a Ge₂PbS₄Sn(201) slab [Pm] was studied in r2SCAN+rVV10, where its ionisation potential from a semi-local functional equals 5.04 eV and its electron affinity E_ea calculated with a semilocal XC functional equals 3.98 eV. a Nb₅Sb₂Si(211) slab [I4/mcm] was studied in r2SCAN meta-GGA, where its WF equals 3.88 eV. Within r2SCAN, the Au–Si–GaAs(110) junction with 2 atomic planes of Si is found to have an electron Schottky barrier of 1.06 eV. Within PBEsol, Si: silicon with 3 B, 1 N and 1 H added, and 3 Si removed, in charge state −2, structure 6e9739 is found to have a relative energy (starting structure = 0) of 0.17 eV.